Calculated properties

Formula & Space group & Case & Method & Remark & Surface formation energy [J/m²] & experiment \\
\hline
B27-titanium monoboride & - & (001) face, 9.1 Å film & PET-OMat-S (machine-learned potential) & - & 2.93 & - \\
HgCd₂S₂Se & P3m1 & (112̄0) face, 6.3 Å film & PBE+D4 & - & 0.47 & - \\
V₂CN & P4/mmm & (110) face, 8.3 Å film & DFT (r2SCAN) & doubtful: it includes the strain energy of another functional's geometry & 1.32 & - \\
RuFe₂Ni₃ & P4/mmm & (110) face, 7.1 Å film & DFT (PBEsol) & - & 2.74 & - \\
TaW₂ & Fmmm & (001) face, 20.4 Å film & EAM (force field) & - & 2.52 & - \\
RhCoAl₂ & P4/mmm & (110) face, 6.2 Å film & PET-OMat-S (machine-learned potential) & - & 1.91 & - \\
GeSiO4 & Cmmm & (010) surface, 9.2 Å film & DFT (r2SCAN) & - & 1.36 & - \\
MgCdZn₂O₄ & Amm2 & (010) face, 12.0 Å film & revPBE & doubtful: it includes the strain energy of another functional's geometry & 2.03 & - \\
low quartz (silicon(IV) oxide) & - & (0001) face, 5.5 Å film & MACE-MPA-0 (machine-learned potential) & - & 2.20 & SiO2 (quartz, P3121): mean surface energy = 0.78 J/m² (powder) \\
hcp aluminium & - & (101̄0) face, 4.9 Å film & MS2 & doubtful: it includes the strain energy of another functional's geometry & 0.86 & Al (fcc, Fm-3m): mean surface energy = 1.14 J/m² \\
lithium nitride hydride & I4₁/a & (001) face, 7.4 Å film & PBE+D4 & - & 0.90 & - \\
In₂BP₂As & I4̄m2 & (100) face, 5.7 Å film & PET-MAD-S 1.6 (machine-learned potential) & - & 0.65 & - \\
Mg₂AgZn & Fm3̄m & (110) face, 9.4 Å film & PET-OMat-S (machine-learned potential) & - & 0.69 & - \\
vacancy-ordered double perovskite cesium hexabromostannate(IV) & - & (111) face, 6.2 Å film & PET-OMat-S (machine-learned potential) & - & 0.04 & - \\
ZrTiNbN3 & Imm2 & (010) surface, 6.6 Å film & WC & doubtful: it includes the strain energy of another functional's geometry & 1.65 & - \\
tetragonal BaNi₂As₂ & I4/mmm & (101) face, 11.6 Å film & SevenNet-0 (machine-learned potential) & - & 0.55 & - \\
carborundum & P6₃/mmc & (101̄0) face, 4.9 Å film & DFT (PBEsol) & - & 2.90 & SiC (phase not stated): mean surface energy = 2.8 J/m² (ceramic) \\
Ti₂Ga & P6₃/mmc & (101̄0) face, 15.5 Å film & PET-MAD-S 1.6 (machine-learned potential) & - & 2.27 & - \\
AuCuSn₂ & P3̄m1 & (101̄0) face, 14.7 Å film & DFT (PBEsol) & - & 0.82 & - \\
trigonal Te & P3121 & (0001) surface, 9.9 Å film & DFT (PBE) & - & 0.32 & - \\
magnesium metagermanate & C2/m & (100) face, 5.3 Å film & SevenNet-l3i5+D3(BJ) (machine-learned potential) & - & 0.96 & - \\
Cu₂HgZn & Pmmm & (110) face, 6.4 Å film & DFT (PBE) & doubtful: it includes the strain energy of another functional's geometry & 0.65 & - \\
FeCoNi & P3m1 & (112̄0) face, 6.3 Å film & PW91 & doubtful: it includes the strain energy of another functional's geometry & 2.51 & - \\
Cs₂PtH₆ & Fm3̄m & (110) face, 6.3 Å film & DFT (PBEsol) & - & 0.16 & - \\